With r2SCANh, we obtain for Mg3Ga2Te4O18 in P321 a volume of 10.8 Å³ per atom.

Calculations on a neutral Ni vacancy in Ca9Ni8FeO18 in C2/m with r2SCAN+U yield a change of the net moment by a vacancy of 2 μB.